DFT results

Q: What does HSE06 + spin-orbit coupling give for holes in BiSb3Te3S3 (Cm)?
A: The maximum power factor per unit relaxation time (PF/τ) for Seebeck magnitudes ≥ 100 μV/K at 300 K is 1.5 ×10¹⁰ W/(m K² s) and the maximum power factor per unit relaxation time (PF/τ) for Seebeck magnitudes ≥ 100 μV/K at 600 K is 17 ×10¹⁰ W/(m K² s).

Task: estimate the r²SCAN + spin-orbit coupling result for electrons in the conduction band of tetragonal CuAlGeS4 (I-4).
Answer: highest power factor normalised by the relaxation time at 300 K 7.6 ×10¹⁰ W/(m K² s), highest power factor normalised by the relaxation time at 600 K 23 ×10¹⁰ W/(m K² s) and highest power factor normalised by the relaxation time at 900 K 34 ×10¹⁰ W/(m K² s)